- the reaction Rh(C2H5)(PF3)2* + H* → Rh(PF3)2* + C2H6* on Al/Rh-terminated RhAl(110): rev-vdW-DF2 (remark: this method missed its lab check) activation energy relative to the separately adsorbed reactants 0.42 eV
- α-AlF3(01-12) with one added AlF3 unit, reaction Al* + 3 F* + 2 SiCl4(g) → AlFCl2(g) + 2 SiFCl3(g) at the added Al atom (originally bonded to 5 F), 1.92 nm² cell: r²SCAN+rVV10 (remark: this method missed its lab check on which materials etch) overall reaction energy per removed atom 2.86 eV
- beta-Si3N4 [P6_3/m], P substituting for Si next to C substituting for Si (P(Si)–C(Si)), charge 0, spin 1/2, about C1 symmetry, nucleus: Si with 4 N at 1.72 to 1.76 Å, 2.73 Å from the atom with the most spin: HSE net unpaired spin inside the atomic Voronoi polyhedron 0.014 electrons, s-projected spin magnetization within the atom's PAW sphere 0.005 electrons, integrated p spin density inside the atomic PAW sphere 0.006 electrons, d-projected spin magnetization within the atom's PAW sphere 0.002 electrons
- Ru(0001) (clean surface), RuO4 adsorbed on a full inhibitor layer of methanesulfonic acid (bound by MeSO3H → CH3SO3* + ½ H2; 5.7 per nm²), lateral cell area 1.57 nm², under 10 Pa of gas: transition-state theory on optB88-vdW//r²SCAN+rVV10 (remark: not checked against measurements; each molecule is taken to wait as the bound ion; the adsorbed precursor is ionized, so this holds only at about one per cell; with estimated vibrations) log10 of the equilibrium site occupancy (fraction of sites) by the intact molecule at 250 °C, neglecting reactions 0.0
- Mo2C [Pbcn], Ni substituting for C (Ni(C)): PBEsol on r²SCAN geometries (remark: not checked against measurements) solution energy of Ni relative to bulk Ni and diamond 3.94 eV
- one Cs atom on a free-standing h-BN sheet, one layer thick, with a 21.8° grain boundary built from 5-7 dislocation cores with B-B bonds: HSE06+rVV10 on r²SCAN+rVV10 geometries (remark: not checked against measurements) energy barrier for penetration through the sheet from above, measured from the landing site 9.96 eV, permeation barrier through the sheet from the lower side, relative to the adsorption site where the atom lands 10.12 eV
- Hf0.5Zr0.5O2 in the antipolar orthorhombic phase, space group Pbca (No. 61), Hf16Zr16O64 SQS supercell, one configuration, matched to the polar phase's (001) plane at -3% biaxial strain, own lowest-energy orientation: r²SCAN (remark: not checked against measurements) relative energy with respect to the ferroelectric Pca2_1 film -87.9 meV per formula unit
- gaseous HfMe, name: methylhafnium: ωB97M-V//ωB97X-D3(BJ) (remark: not checked against measurements) vertical electron affinity -0.06 eV
- F_O in amorphous In-Ga-Zn-O (In:Ga:Zn = 2:1:1), O site with Ga, Zn and In neighbors at 1.84, 1.86 and 2.14 Å in the pristine host, Fermi level at the CBM, relative to ½F2 and ½O2: HSE (remark: a learned potential made the glass; not checked against measurements; one site in one model; includes a lasting rearrangement of the glass) formation energy in charge state +1 -1.34 eV
- solid Ta(C9H20N3)(NMe2)4 (C9H20N3 has SMILES CCN=C([N-]C(C)(C)C)N(C)C), 4 formula units per primitive cell of the P21/c molecular crystal: PBE0-D4//rev-vdW-DF2 (remark: the same calculation in rev-vdW-DF2 missed its lab check on differences between like compounds; melting and decomposition are ignored; this method overstates metal-organics' vapor pressures, on average over tenfold) vapour pressure at 25 °C expressed as log₁₀(p/Pa) -0.1, vapour pressure at 125 °C expressed as log₁₀(p/Pa) 4.1, vapour pressure at 175 °C expressed as log₁₀(p/Pa) 5.5, vapour pressure at 225 °C expressed as log₁₀(p/Pa) 6.6, sublimation point at 1 Torr 343 K
- solid Ga(C7H9N)Cl3 (C7H9N has SMILES Cc1cncc(C)c1), 2 formula units per primitive cell of the P-1 molecular crystal: rev-vdW-DF2 (remark: this method missed its lab check on differences between like compounds) change in zero-point vibrational energy (ZPVE) upon sublimation -4.0 kJ mol⁻¹
- an O vacancy with added NH near the interface of Si4O5N2 on Si(001), 0.3 Å into the amorphous Si4O5N2 from interface 1: HISS (remark: one site in one model; one charge is only metastable; the passivant doesn't stay bonded at the defect; the same calculation in HSE06 missed its lab check) thermodynamic charge-state transition energy (0/-1) from the top of the silicon valence band 4.21 eV